{"compound": "alpha-gallium nitride", "system": "Fe-Be pair (Fe_Ga–Be_i), Cs-symmetric defect, net charge 0", "method": "HSE06 at r²SCAN's lattice", "average distance between the defect Be atom and 2 neighboring N atoms [angstrom]": 1.612}